Computed values

We ran HSE06 on a sulfur vacancy in orthorhombic AgGaS$_{2}$ (site 4a at 0.1 0.14 0.61) and found that its transition level ε(2+/0) measured from the VBM is 0.96 eV, its transition level ε(2+/0) measured down from the CBM is 1.42 eV, its transition level ε(0/-) measured from the VBM is 2.04 eV, its transition level ε(0/-) measured down from the CBM is 0.35 eV, its transition level ε(-/2-) measured from the VBM is 2.36 eV and its transition level ε(-/2-) measured down from the CBM is 0.02 eV.

When a cobalt interstitial defect in 2H-WS$_{2}$ (P6$_{3}$/mmc) (in the growth that favours it most) is calculated with r2SCAN+rVV10 with HSE06 band edges, the formation energy (E$_{F}$ = E$_{g}$/2) is 1.52 eV.

When the (010) face of MnSnSb$_{2}$O$_{8}$ (Cmmm) (terminated by 2 O, with MnSnSb$_{2}$O$_{4}$ beneath) is calculated with r2SCAN, the site-projected magnetic moment of the outermost Mn atoms is 4.03 μB.

When the (11-20) surface of Ca2CuZn2P3 (P63/mmc) (ending in Ca2CuZn2P3 over Ca2CuZn2P3, from the bulk band edges) is calculated with r2SCAN, the electron affinity (EA) is 3.12 eV.

We ran r2SCAN on the (0001) face of Ti$_{2}$Se$_{3}$ (R$\bar{3}$) (terminated by half a plane of Ti, with 3 Se beneath) and found that its average surface stress (f$_{xx}$ + f$_{yy}$)/2 (positive in tension) is -0.5 N/m.

We ran r2SCAN+rVV10 with HSE06 band edges on interstitial Cu in I-Cu2WS4 (I-42m) and found that its unpaired-spin count for q = +1 is 0.00 and its unpaired-spin count for q = 0 is 1.

When the (100) face of C$_{14}$H$_{14}$Cl$_{2}$N$_{4}$Pb (P2/c) (terminated by half a plane of Cl, with half a plane of Pb, H, half a plane of Cl and C beneath) is calculated with r2SCAN+rVV10, the energy of filled surface states above the top of the valence band is 0.12 eV, the energy of the lowest unoccupied surface state below the CBM is 0.25 eV and the average surface stress (f$_{xx}$ + f$_{yy}$)/2 (positive in tension) is 0.1 N/m.

When the (001) face of La$_{2}$MgGa$_{7}$ (P$\bar{4}$m2) (terminated by half a plane of La, with Ga beneath) is calculated with r2SCAN, the average surface energy is 0.99 J/m^2 and the tensile surface stress averaged over both faces and all in-plane directions is 1.3 N/m.